First-principles data

Cu2NaP (space group Cmcm, #63) | r2SCAN meta-GGA | heat of formation: -0.3 eV/atom